Calculations on W on Ga's site with added H (charge +4; 6.7 Å into the amorphous InGaZnO4 from the interface; nearest its centre are O at 1.0 Å, H at 1.9 Å and W at 1.9 Å) in a stack of a-Al2O3 on a-InGaZnO4 with PBEsol on HSE06 geometries (remark: atoms' shifts narrowly missed their lab check; one small model of the interface; includes a wider rearrangement of the stack) yield an initial-state shift in the 2p binding energy of one zinc atom caused by the defect centered 4.0 Å away of 0.53 eV, an initial-state shift in the 1s binding energy of one oxygen atom caused by the defect centered 4.0 Å away of 0.59 eV, an initial-state shift in the 2p binding energy of one zinc atom caused by the defect centered 4.2 Å away of 0.50 eV, an initial-state shift in the 3d binding energy of one indium atom caused by the defect centered 4.4 Å away of 0.29 eV and an initial-state shift in the 2p binding energy of one zinc atom caused by the defect centered 4.7 Å away of 0.52 eV.